When polar orthorhombic (Pca21) ZrO2 with Ge on 6.25% of the cation sites ((111) film at -1% biaxial strain, one quasi-random Zr30Ge2O64 cell, uniform polarization reversal with oxygen crossing the cation planes, through Pbcm) is calculated with r²SCAN (remark: the same calculation in r2SCAN+rVV10 missed its lab check; real films switch at far lower fields), the intrinsic coercive field from the maximum slope of the switching path, forward is 16.9 MV/cm and the Ec (intrinsic, max. path slope, backward) is 17.6 MV/cm.
When polar orthorhombic (Pca21) ZrO2 with Ca on 3.12% of the cation sites and compensating vacancies on 1.56% of the O sites ((111) film at +3% biaxial strain, one quasi-random Zr31CaO63 cell, uniform polarization reversal with the polar and spacer layers swapping roles) is calculated with LDA (remark: the same calculation in r2SCAN+rVV10 missed its lab check; real films switch at far lower fields), the intrinsic coercive field from the maximum slope of the switching path, forward is 6.6 MV/cm and the Ec (intrinsic, max. path slope, backward) is 5.1 MV/cm.